Simulation summary

Calculations on an isolated slab with 6 metal-atom layers built from bulk P21/c ZrO2 in the (-111) orientation (2 × H2O on each surface, 2 La replacing Zr with 1 O vacancy per 44 Å², dopants in cation layer 1) with one-shot HSE06 on r²SCAN+rVV10 orbitals and geometries (remark: not checked against measurements; includes a lasting rearrangement of the host) yield a solution energy (hexagonal La2O3 consumed, monoclinic ZrO2 formed) of -0.267 eV per La.